First-principles data

HSE predicts that Y incorporated on the Hf sublattice in orthorhombic HfO2 (hafnium(IV) oxide) (#29) (net spin 1 μB at charge 0 and 0 μB at charge -1) (remark: the same atoms are lower as another defect) has an offset ΔQ of the potential energy curve minima for charge states 0 and -1 of 3.28 amu^½ Å and a maximum atomic displacement between charge states 0 and -1 of 0.20 Å.
HSE predicts that interstitial F in wurtzite GaN (P63mc) (net spin 0 μB at charge +1 and 1 μB at charge 0) (remark: one charge is never the lowest (negative U)) has an offset ΔQ of the potential energy curve minima for charge states +1 and 0 of 5.01 amu^½ Å and a maximum atomic displacement between charge states +1 and 0 of 0.83 Å.
HISS gives the Sn–H complex (Sn(Ge)–H(i)) in germanium-I (net spin 0 μB at charge +1 and 1 μB at charge 0, in a metastable form at charge 0) (remark: one charge is never the lowest (negative U); the pair isn't bound at some charges) an offset ΔQ of the potential energy curve minima for charge states +1 and 0 of 1.39 amu^½ Å and a maximum atomic displacement between charge states +1 and 0 of 0.09 Å.
DD-r²SCAN gives Os incorporated on the Ga sublattice in monoclinic InGaZnO4 (indium gallium zinc oxide) (#10) (with its cations ordered, net spin 1 μB at charge +2 and 0 μB at charge +1) (remark: the spin is unsure) an offset ΔQ of the potential energy curve minima for charge states +2 and +1 of 2.04 amu^½ Å and a maximum atomic displacement between charge states +2 and +1 of 0.10 Å.
HISS gives an interstitial C atom in monoclinic gallium sesquioxide (net spin 1 μB at charge +3 and 0 μB at charge +2, in a metastable form at charge +2) (remark: one charge is never the lowest (negative U)) an offset ΔQ of the potential energy curve minima for charge states +3 and +2 of 5.70 amu^½ Å and a maximum atomic displacement between charge states +3 and +2 of 0.66 Å.
HSE gives Pd on Si's site next to interstitial H in diamond cubic Si (Fd-3m) (net spin 1 μB at charge 0 and 0 μB at charge -1) (remark: the spin is unsure) an offset ΔQ of the potential energy curve minima for charge states 0 and -1 of 2.90 amu^½ Å and a maximum atomic displacement between charge states 0 and -1 of 0.69 Å.
HSE predicts that Mn incorporated on the La sublattice in A-type lanthanum sesquioxide (net spin 2 μB at charge +2 and 3 μB at charge +1) (remark: one charge is never the lowest (negative U)) has an offset ΔQ of the potential energy curve minima for charge states +2 and +1 of 3.19 amu^½ Å and a maximum atomic displacement between charge states +2 and +1 of 0.26 Å.
DD-r²SCAN predicts that Hg on Si's site in beta-Si3N4 (P63/m) (net spin 2 μB at charge 0 and 1 μB at charge -1) has an offset ΔQ of the potential energy curve minima for charge states 0 and -1 of 3.39 amu^½ Å and a maximum atomic displacement between charge states 0 and -1 of 0.21 Å.
HSE gives an O vacancy near the interface of amorphous Al2O3 on bixbyite In2O3(001) (1.9 Å into the amorphous Al2O3 from interface 2, at a site bonded to 3 Al) (remark: one site in one model; one charge is only metastable; a lower structure may be missing; this method missed its lab check; includes rebonding) a total mass-weighted displacement, +2/0 of 10.5 amu^½ Å.
DD-r²SCAN gives Cd incorporated on the Si sublattice in 4H-carborundum (#186) (on the hexagonal site of Si, net spin 2 μB at charge 0 and 1 μB at charge -1) an offset ΔQ of the potential energy curve minima for charge states 0 and -1 of 0.88 amu^½ Å and a maximum atomic displacement between charge states 0 and -1 of 0.05 Å.
HSE predicts that Si_Hf near the a-HfO2/a-InGaZnO4 interface (2.5 Å into the amorphous HfO2 from interface 2, at a site bonded to 6 O) (remark: one site in one model; includes a wider rearrangement of the stack; this method missed its lab check; includes rebonding) has a total mass-weighted displacement, +2/0 of 14.0 amu^½ Å.
HISS predicts that Os incorporated on the Si sublattice in alpha-quartz silicon(IV) oxide (net spin 1 μB at charge +1 and 0 μB at charge 0) (remark: the spin is unsure) has an offset ΔQ of the potential energy curve minima for charge states +1 and 0 of 3.48 amu^½ Å and a maximum atomic displacement between charge states +1 and 0 of 0.27 Å.